Computed values

| Crystal | Symmetry | System | Method | E_f [eV per atom] |
|---|---|---|---|---|
| monoclinic B3N5Sc2 | #5 | - | r2SCAN meta-GGA | -1.46 |
| trigonal H6Li2O6Pd | #147 | - | r2SCAN+rVV10 | -1.23 |
| monoclinic Al4CrV | #5 | - | r2SCAN meta-GGA | -0.15 |
| monoclinic Ga2TaTe5 | #11 | - | r2SCAN+rVV10 | -0.27 |
| monoclinic S4W | #7 | - | r2SCAN+rVV10 | -0.20 |
| triclinic MoO6Sn3 | #2 | - | r2SCAN+rVV10 | -1.76 |
| monoclinic O6SbZr2 | #9 | ISPIN = 1 | r2SCAN meta-GGA | -2.96 |
| trigonal CaGa2Si2 | #164 | ISPIN = 1 | r2SCAN meta-GGA | -0.26 |
| triclinic GeSb2Se7 | #2 | - | r2SCAN+rVV10 | -0.17 |
| rhombohedral O6SnSr2W | #148 | - | r2SCAN+rVV10 | -2.69 |
| orthorhombic NRb | #71 | - | r2SCAN+rVV10 | -0.13 |
| YHfSnN3 | C2/m | - | r2SCAN+rVV10 | -1.28 |